Calculated properties

Crystal; Symmetry; Functional; Remark; E_f [eV atom⁻¹]; expt.
CaAu5; P6/mmm; DFT-r2SCAN; -; -0.43; -
Na2Pt3Se4; Fmmm; vdW-DF3-opt2; doubtful: it relaxed to a cell whose proportions differ from the given one's by over 8%; -0.48; -
TaV3C4; Pm-3m; BEEF-vdW; -; -0.47; -
Sc3SiN; P4/mbm; r²SCAN+rVV10; -; -1.30; -
MgAgZn; I4mm; DFT (LDA); -; -0.17; -
Ga4BSb5; Imm2; PET-OMAD-S (machine-learned potential); -; 0.03; -
MgIn2SnN4; I-42m; DFT-r2SCAN; -; -0.28; -
PtAu3; C2/m; r²SCAN+SOC; -; 0.02; -
MgGa2; P6/mmm; DFT-r2SCAN; -; -0.08; MgGa2 (phase not stated): formation enthalpy = -27.72 kJ/mol (derived from measured fusion and liquid mixing enthalpies, fusion and mixing calorimetry)
Ga2AlBSb4; P-42m; SCAN+rVV10; doubtful: it includes the strain energy of another functional's geometry; 0.08; -
Ag6Al; C2/m; rev-vdW-DF2; doubtful: it includes the strain energy of another functional's geometry; -0.04; -
MgHg2Zn3Te6; P3m1; DFT-r2SCAN; -; -0.49; -
Al7P4Sb3; R3m; DFT (LDA); doubtful: it includes the strain energy of another functional's geometry; -0.33; -
YAuNi; Imma; DFT-PBEsol; -; -0.54; -
ZrTeSe4; C2/m; r²SCAN+rVV10; doubtful: it includes the strain energy of another functional's geometry; -0.77; -
W4GaC2As; P-6m2; LAK; doubtful: it includes the strain energy of another functional's geometry; 0.24; -
Tl3BiSe3; R3m; DFT-r2SCAN; -; -0.43; -
Hf8TeSeS2; Imm2; SevenNet-l3i5 (machine-learned potential); -; -0.81; -
LaGd2In3; P4/mmm; DFT-r2SCAN; -; -0.61; -
Cs3CdH5; I4/mcm; DFT-r2SCAN; -; -0.27; -
LaScZn4; P6/mmm; DFT (LDA); -; -0.37; -
Pd4Te; P-42_1c; PET-MAD-S 1.6 (machine-learned potential); -; -0.17; -
HfTiSe2Te2; P2/m; r²SCAN+rVV10; -; -1.16; -
Mg2BiSbO6; R-3; DFT-PBEsol; -; -1.95; -
GeSn2S3Se3; R3; DFT (LDA); doubtful: it includes the strain energy of another functional's geometry; -0.34; -
Cu2ZnPd; Fm-3m; DFT-r2SCAN; -; -0.18; -
L12 CrPd3; -; DFT-r2SCAN; -; -0.17; -
Ta2CrMn2Co; C2/m; RPA@PBEsol; doubtful: it includes the strain energy of another functional's geometry; -0.17; -
CdZn3S2Te2; R3m; DFT-r2SCAN; -; -0.65; -
InSbS4; P2/m; r²SCAN+rVV10; doubtful: it includes the strain energy of another functional's geometry; -0.45; -
La2CoAg3Si4; C222; AM05; "not the ground state; doubtful: it includes the strain energy of another functional's geometry"; -0.53; -
Co3PtN; Pm-3m; OFR2; -; -0.10; -